Simulation summary

WC predicts that YGa₂N₃ (Cm, No. 8) has a computed VBM–CBM gap of 1.17 eV.
GLLB-SC gives Cd2ZnSeTe2 (Imm2) a computed VBM–CBM gap of 1.20 eV.